Crystal & Case & Method & Remark & Result \\
\hline
p(2×2)-O/Ir(111) (0.25 ML, fcc hollow) & As atom (bonded to 3 H, and to Ir of the surface) of intact adsorbed AsH3, coverage 0.98 per nm² & r2SCAN+rVV10 & - & d(As–H) 1.50 Å; As–Ir bond length to the surface 2.38 Å; height along the surface normal, measured from the adsorbate-free slab's topmost heavy atom 1.2 Å \\
clean NiSi(010) (Pnma setting, b the shortest axis) & As atom (bonded to 3 H, and to Ni of the surface) of intact adsorbed AsH3, coverage 0.89 per nm² & r2SCAN+rVV10 & the thin slab distorts; the surface is metastable, as it has a lower form; at best metastable, as a reacted form is lower & d(As–H) 1.51 Å; As–Ni bond length to the surface 2.33 Å; height along the surface normal, measured from the adsorbate-free slab's topmost heavy atom 2.4 Å \\